First-principles data

Crystal, Space group, Case, Functional, Result
Ta3TiVC5, R3m, "neutral C vacancy (site 3 of 5), 40-atom cell", HISS, density of states within about 0.4 eV of the Fermi level 0.255 states/eV per atom
(101) AlCuSe₂ surface, #84, 8.3 Å slab, HSE, ionization energy 6.6 eV